1. In5AlAs3Sb3 (Amm2, orthorhombic): GGA-PBEsol (remark: without LO-TO splitting) highest zone-center phonon frequency 196 cm-1
2. InAl2P2Sb (I-4m2, tetragonal), (100) slab, 4.1 Å film: LDA (remark: doubtful: it includes the strain energy of another functional's geometry) surface energy 0.71 J/m2
3. AuIn3SnSb (Pmm2, orthorhombic), Ge substitutional on Sn, 1 in 4: HSE substitution energy 0.16 eV
4. Cs4LiNi5S8 (Cm, monoclinic), far pair: r²SCAN (remark: doubtful) net spin moment of the cell 1.977 μB
5. K2CuVS4 (Fddd, orthorhombic), P substitutional on S, 1 in 16: r²SCAN substitution energy 2.31 eV
6. β-MoGe2 (I4/mmm), Pb substituting for Mo, 20% Pb: mBEEF density of states within about 0.4 eV of the Fermi level 0.421 states/eV per atom
7. Ti2RuZn (P4/mmm): OFR2 density of states within about 0.4 eV of the Fermi level 0.546 states/eV per atom
8. VNbO4 (C2/c, monoclinic), neutral vacancy on the O sublattice (3-fold site), 24-atom cell: LDA+U net spin moment of the cell 8.005 μB, largest spin moment on one atom 2.317 μB